Computed values

the gas-phase dissociative electron attachment e⁻ + HfF4(py) → HfF3(py)⁻ (rearranged) + F (py: pyridine) was studied in r2SCAN-D4//ωB97X-D3(BJ) (remark: not checked against measurements), where its thermochemical threshold Eth(0 K) equals 5.05 eV.
Within r2SCAN-D4//ωB97X-D3(BJ), the gas-phase dissociative ionization e⁻ + MoCl(NCMe) → Mo(NCMe)⁺ (rearranged) + Cl + 2 e⁻ (NCMe: acetonitrile) (remark: not checked against measurements; a ground state's spin is unsure) is found to have a thermochemical threshold Eth(0 K) of 10.32 eV.
Within PBE0-D3(BJ)//ωB97X-D3(BJ), the gas-phase ion-pair formation e⁻ + SnMe3(OAc) → SnMe3⁺ + OAc⁻ + e⁻ (remark: not checked against measurements) is found to have a thermochemical threshold Eth(0 K) of 7.20 eV.
the gas-phase dissociative electron attachment e⁻ + BH2(OiPr) → BH2⁻ + OiPr was studied in B2GP-PLYP-D3(BJ)//ωB97X-D3(BJ) (remark: not checked against measurements; a ground state's spin is unsure), where its thermochemical threshold Eth(0 K) equals 5.89 eV.